Within r²SCAN+rVV10//rev-vdW-DF2, SiH3SiHSiH3 on CO-covered, Si-terminated CoSi2(111) (CO coverage 3.6 nm⁻²) (1.12 nm² cell) (remark: the same calculation in rev-vdW-DF2 missed its lab check on clean surfaces; an adsorbed state may be short-lived; a bond is so stretched that an adsorbate may be little more than its pieces) is found to have a change in adsorption energy from the clean surface (positive if weaker) of 0.98 eV.
Within r²SCAN on HSE06 geometries, an Ir-for-Ga substitution (Ir_Ga) in cubic gallium arsenide (charge 0, spin 1, about Cs symmetry, nucleus: As with 1 Ir at 2.40 Å and 3 Ga at 2.45 to 2.49 Å, 2.4 Å from the atom with the most spin, mean of 2 alike) (remark: the ground state is unsure; the isotropic part lacks core polarization; in a test radical the isotropic part was over 25% off the all-electron value) is found to have an isotropic ⁷⁵As hyperfine coupling a of 62.5 MHz and an axial ⁷⁵As hyperfine coupling b (A∥ = a + 2b) of 15.4 MHz.
A Sr-for-Zr substitution next to a N-for-O substitution (Sr_Zr–N_O) in monoclinic zirconia (charge +3, at a 3-fold site of O, C1 symmetry) was studied in PBEsol at r²SCAN's lattice, where its mean distance from N to 2 O neighbours (for the defect's N) equals 1.276 Å.
Within LAK on r²SCAN geometries, an In atom (bonded to 6 O; 3.77 Å from the defect) at an O vacancy (charge +2; the missing O was bonded to 2 In and 2 Zn; nearest metals In at 2.1 Å, In at 2.2 Å, Zn at 2.4 Å, Zn at 2.7 Å and Zn at 3.3 Å) in amorphous ternary oxide containing indium and zinc in a mole ratio of 1 to 1 (remark: such values missed their lab check, which had only other elements; a learned potential made the glass) is found to have a quadrupole coupling C_Q of ¹¹⁵In of 315 MHz.
a Si dangling bond (backed by three C) with B in place of the Si near the interface of Al2O3 on 4H-SiC(0001) (0.9 Å into the 4H-SiC from interface 1, the Si face, (0001), of 4H-SiC against Al2O3) was studied in DFT-r2SCAN (remark: one site in one model; shallow levels aren't counted), where its stable charge across the gap of 4H-SiC equals 0.00 e.
boron interstitial close to the amorphous Al2O3/amorphous InGa3Zn2O8 interface (1.4 Å into the amorphous InGa3Zn2O8 from interface 2, bonded to 4 O at charge +3, bonded to 1 Ga + 2 O at charge +1) was studied in DFT-HSE06 (remark: one site in one model; includes a wider rearrangement of the stack; the defect moves or rebonds away from this site; not converged with the cell's size; an unsure charge correction; its depth differs with its charge; this method missed its lab check), where its effective correlation energy U (charge +2) equals -4.15 eV.
Within r²SCAN+rVV10, polar orthorhombic ZrO2 (space group Pca2_1) with 3.12% of the cations replaced by Si and 3.12% by Sn (stress-free, one quasi-random Zr30SiSnO64 cell, uniform polarization reversal with oxygen crossing the cation planes, through Pbcm) is found to have a volume per cation site (at the transition state) of 33.08 Å³ and a calculated band gap (at the transition state) of 4.2 eV.
HCHO(ad) → HCO(ad) + H(ad) on EtCp/Mo(110) (EtCp precoverage 2.3 × 10¹⁴ cm⁻²) (1.75 nm² cell) was studied in RPBE//rev-vdW-DF2 (remark: not checked against measurements), where its reaction energy (each species adsorbed separately) equals -0.11 eV.
Within r²SCAN+rVV10, the reaction Si-CH3 + HBr → Si-Br + CH4 of one molecule with one Si-CH3 bond in amorphous Si40C44H60 (SiC:H, [H] = 42 at.%) (at one 1.89 Å bond picked for a low product, with the attacked Si bonded to 4 C, and the leaving C to 3 H and 1 Si at angles of 104°, 109° and 122° to the bond, at the transition state) (remark: the glass is a bond-switching model; the highest of 2 saddles; a higher saddle may lie on the way) is found to have a Bader charge of the attacked Si of 2.72 e, a Bader charge of the leaving C of -0.64 e, a Bader charge of the molecule's Br of -0.56 e and a Bader charge of the transferred H of 0.25 e.
Within r²SCAN+rVV10, wurtzite-type AlN with lithium substituted on 8.33% and vanadium on 8.33% of the cation sites (stress-free, one quasi-random Al40Li4V4N48 cell, lowest unconstrained path found for polarization reversal in 48 formula units) (remark: not checked against measurements; a structure has almost no gap, so the k-mesh may be too coarse; a structure wasn't relaxed in its final electronic state; an electronic state is unsure) is found to have a switching barrier of 66.1 meV per formula unit.
Within RPBE on rescaled r²SCAN geometries, a freestanding 2.96 nm thick membrane with (101) surface orientation, made of tetragonal Pt2Si (diplatinum silicide) in I4/mmm (27 atomic layers, both faces Pt-terminated and cut 0.82 Å above the next Si layer, 300 K, current along [010]) (remark: not checked against measurements) is found to have a ballistic conductance per width (Fermi level shifted by -0.2 eV) of 16.2 G₀/nm, a ballistic conductance per width (Fermi level shifted by -0.1 eV) of 15.7 G₀/nm, a ballistic conductance per width (Fermi level shifted by +0.1 eV) of 15.5 G₀/nm and a ballistic conductance per width (Fermi level shifted by +0.2 eV) of 15.8 G₀/nm.
Within r²SCAN+rVV10, the band of the O-H stretch of OH bonded to Si (one mode per cell) at the reacting site before the step Zn-O-H* + HfCl4 → Zn-O-HfCl3* + HCl (earlier: ZnMe2 binds at O-H and loses Me as CH4, then H2O replaces the grafted group's Me with OH, releasing CH4) on (101)-oriented alpha-cristobalite SiO2 with 4.9 Q3 Si-OH surface sites per nm² (1.6 nm² cell) is found to have a mean length of the stretching bonds of 0.964 Å and a Cartesian force constant between the bond's two atoms (along the bond) of 49.1 eV/Å².
A Ga atom (bonded to 5 O at 1.86 to 2.02 Å) in amorphous phase of In-Ga-Zn-O with 2:3:1 cation stoichiometry (defect-free, quenched sample 4) was studied in LAK on r²SCAN geometries (remark: such values missed their lab check; a learned potential made the glass), where its quadrupole coupling C_Q of ⁷¹Ga equals 8.7 MHz.
An O atom (of a hydroxyl; neighbours Zn at 1.98 Å (which has 4 O), Zn at 2.00 Å (4 O), In at 2.20 Å (5 O); H at 1.007 Å; 1.01 Å from the defect) at interstitial H (charge +1; as a hydroxyl; nearest metals Zn at 2.4 Å, Zn at 2.4 Å, In at 2.6 Å, Ga at 2.7 Å and In at 2.9 Å) in amorphous phase of In-Ga-Zn-O with 5:1:6 cation stoichiometry was studied in HSE06 on r²SCAN geometries (remark: such values missed their lab check; a learned potential made the glass), where its quadrupole coupling C_Q of ¹⁷O equals -3.39 MHz and its field-gradient asymmetry η equals 0.73.
Al(CH3)2Cl(ads) → Al(CH3)Cl(ads) + CH3(ads) on η2-phase CuAl(001), Al/Cu-terminated, Miller indices referred to axes b < c < a was studied in RPBE//rev-vdW-DF2, where its activation barrier from the adsorbed reactant equals 0.59 eV and its energy of the transition state relative to the gas-phase reactant equals -0.18 eV.
Within r²SCAN ΔSCF on HSE06 geometries, an O atom (bonded to 3 In at 2.02 to 2.05 Å; 3.1 Å from the defect's centre; 3.0 Å into the amorphous In2O3 from the interface) at an In vacancy with added 3 H (charge +2; 3.5 Å into the amorphous In2O3 from the interface) in a stack of amorphous HfO2 on amorphous In2O3 (remark: atoms' shifts narrowly missed their lab check; one small model of the interface; includes a wider rearrangement of the stack) is found to have a core-level O 1s binding-energy shift (relative to the mean line inside the amorphous In2O3 without the defect) of -0.44 eV.